Calculated properties

r²SCAN with HSE06 band edges predicts that a Mg substitutional on Y (MgY) in O6 W1 Y2 (space group #19) (lattice site 4a (0.02 0.1 0.47), growth environment most favourable for its incorporation) has a formation energy with the Fermi level at midgap of 0.80 eV.
r²SCAN+rVV10 with HSE06 band edges gives a Se self-interstitial (Se_i) in Cd2 Hg1 Se3 (space group #9) an E(+2/+1) - E_VBM of 0.21 eV, an E_CBM - E(+2/+1) of 0.73 eV, an E(+1/0) - E_VBM of 0.40 eV and an E_CBM - E(+1/0) of 0.54 eV.
DFT (r2SCAN) gives Fe1 O6 Pd1 Te1 (space group #102) a cell volume per atom of 11.1 A^3/atom.
DFT (r2SCAN) predicts that an ordered Hf0.5Ti0.5As(10-10) slab (space group #186) (outermost layer As (out of HfTiAs), subsurface HfTi (out of HfTiAs) and 2 As) has a surface energy σ of 1.18 J m⁻².
r²SCAN with HSE06 band edges gives a Zr self-interstitial (Zr_i) in Na1 O4 Rh1 Zr1 (space group #74) (defect formation energy minimized over growth conditions) (remark: further charges may be stable) a formation energy with the Fermi level at midgap of 5.11 eV.
DFT (r2SCAN) predicts that a self-localized hole in Ba1 F6 Pb1 (space group #148) has an energy gain upon self-trapping of 1.52 eV, a trap level above the valence band edge of 4.11 eV and a distortion energy E_dist of 2.59 eV.
hybrid DFT (HSE06) predicts that a Bi substitutional on Pb (BiPb) in ordered PbZr0.2Ti0.8O3 (space group #35) (reduced coordinates (0, 0.2, -0.01), position 4e) (remark: further charges may be stable) has an E(+1/0) - E_VBM of 2.95 eV and an E_CBM - E(+1/0) of 0.25 eV.
hybrid DFT (HSE06) gives a chemically disordered alloy of CdS1−xSex (x = 0.114) (space group #186) a calculated electronic band gap E_g with SOC included of 2.09 eV, a calculated band gap bowing parameter of 0.26 eV and an optical bowing coefficient including spin–orbit interaction of 0.48 eV.
hybrid DFT (HSE06) gives the (001) surface of NH4NaSO4·2H2O (space group P212121) (ending in Na over O, from the bulk band edges) an electron affinity of 0.51 eV.
DFT (r2SCAN) predicts that the (111) surface of Cu2MnAl Heusler alloy (space group Fm-3m) (ending in half a plane of Mn over Cu) has a directionally averaged tensile surface stress of 1.1 N/m.
DFT (r2SCAN) gives Bi2 O12 S3 (space group #15) an E above hull of 0.0 meV atom⁻¹, an atomization energy per atom of 4.26 eV atom⁻¹, a density ρ of 4.83 g cm⁻³ and a formation energy E_f calculated with spin–orbit coupling (SOC) of -1.399 eV atom⁻¹. In experiments on Bi2 O12 S3 (phase not stated), the density is 5.08 g/cm³ and the formation enthalpy is -2544.3 kJ/mol (298 K).
DFT (r2SCAN) predicts that a neutral Ni-site vacancy (VNi) in Ni1 S6 Ti3 (space group #163) (Ni-rich conditions) has a ΔE_f of 0.47 eV.